Q: What does DFT-HSE06 give for a Si vacancy near the interface of SiO2 on 4H-SiC(1-100) (0.2 Å into the 4H-SiC from interface 2, at a site bonded to 3 C + 1 O) (remark: one site in one model; a metastable level; the defect moves or rebonds away from this site; a broken-symmetry spin state; this method missed its lab check; includes rebonding)?
A: The Franck–Condon level for 0 → -1 above the valence band top of 4H-SiC is 2.85 eV, the lattice relaxation energy following the vertical 0 → -1 transition is 0.45 eV, the Franck–Condon level for -1 → 0 above the valence band top of 4H-SiC is 0.34 eV, the lattice relaxation energy following the vertical -1 → 0 transition is 2.06 eV and the configuration-coordinate difference ΔQ between the 0 and -1 charge states is 12.6 amu^½ Å.